formula, space group, system, method, remark, theoretical band gap [eV]
CdZn4S3Se2, No. 119, -, DD-r²SCANH, -, 2.86
Ga5AlP2Sb4, No. 5, -, HSE06, -, 1.29
SrCaSe4, P4/nbm, on the lattice of SrCaTe4, evGW0@PBEsol, -, 2.13
C10H12O8, No. 2, under 4 GPa pressure, r²SCAN+D3(BJ), -, 3.20
Al2CuAgO4, No. 187, -, AK13, -, 1.37
ZrSi3CGe3, No. 156, -, SCAN+rVV10, -, 0.00
Mn2GeSe4, No. 121, -0.8% [001] uniaxial strain, PBEsol+DMFT, -, 1.17
MgPbSnTe3, No. 156, -, HSE06, -, 0.43
LaSc3As4S4, No. 6, -, HSE06, -, 0.43
RuC4O4, No. 72, -, rev-vdW-DF2, -, 2.18
C6H13ClN2, No. 36, -, HSE06+D3(BJ), -, 6.19
EuLiTeF, No. 129, -, PBEsol+SOC, doubtful: the gap is so narrow that the bands may be crossed or inverted, 0.03